Within optB86b-vdW, the AbC CbA-stacked antiparallel heterobilayer of MgBr2 (top) and ZrSe2 (bottom) (site letters run upward, cations lowercase and anions uppercase, layers constrained to equal in-plane lattice constants) (remark: not checked against measurements) is found to have a potential step (top vacuum minus bottom vacuum) of 133.2 mV.

Within ωB97M-V//ωB97X-D3(BJ), the ligand swap between (cod)Pt(CH3)2 and TiCl4 in the gas phase, forming (cod)Pt(CH3)Cl + Ti(CH3)Cl3 (cod: 1,5-cyclooctadiene) (remark: not checked against measurements) is found to have a ΔH of reaction at 298 K of 26.0 kJ mol⁻¹, a ΔG of reaction at 100 °C and 1 bar of 17.8 kJ mol⁻¹, a ΔG of reaction at 200 °C and 1 bar of 15.6 kJ mol⁻¹, a ΔG of reaction at 300 °C and 1 bar of 13.4 kJ mol⁻¹ and a ΔG of reaction at 400 °C and 1 bar of 11.1 kJ mol⁻¹.